[DFT-PBE] orthorhombic Au1 Cu1 Sn8 (space group C222, No. 21) (remark: doubtful): electronic DOS in a window of about ±0.2 eV centered on the Fermi energy = 0.446 states/eV per atom
[HSE06+D3(BJ)] GaS (gallium monosulfide), nanosheet: conduction band minimum below the vacuum level = 3.5 eV
[DFT-PBEsol] SnSiC2 (space group P-4m2): volume = 13 Å^3/atom
[SevenNet-l3i5 (machine-learned potential)] cubic perovskite potassium lead tribromide: formation enthalpy = -1.3 eV atom⁻¹
[DFT (LDA)] hexagonal GST225 (space group P-3m1, No. 164) (remark: doubtful: it includes the strain energy of another functional's geometry): formation enthalpy = -0.1 eV atom⁻¹; vs measured: formation enthalpy -96.16 kJ/mol, or -0.1107 eV/atom (layered tetradymite-like, 298 K, silver-saturated, extrapolated from 455-505 K, EMF of galvanic cells)
[DFT-PBE] ZnSiPAs (space group R3m): lattice constant a = 3.903 Å, c-axis lattice parameter = 19.11 Å, mass density = 3.939 g/cm^3, mean nearest-neighbour distance = 2.353 Å, min. As–1NN distance = 2.308 Å, longest As bond length in the first coordination shell = 2.378 Å
[DFT-PBEsol] monoclinic ordered PdGe0.25Si0.75 (space group Pm, No. 6), +3.6% (001) biaxial strain, out-of-plane dimension fixed: electronic DOS in a window of about ±0.2 eV centered on the Fermi energy = 0.247 states/eV per atom, energy relative to the unstrained structure = 38.20 meV atom⁻¹, average of the two in-plane principal stresses (tension taken as positive) = 10.46 GPa
[DFT-PBEsol] Na3LiZn2S4 (space group Imm2): volume = 19 Å^3/atom